crystal  space group  method  volume [Å³ per atom]
CdHg3Se4  Pm-3m, cubic  mBEEF  23.6